First-principles data

titanium dioxide (P3_121, #152), uniaxial [11-20] strain of +1% | rigid-ion Morse (force field) | energy relative to the unstrained structure: 0.379 meV/atom | uniaxial tensile stress (negative in compression): 0.641 GPa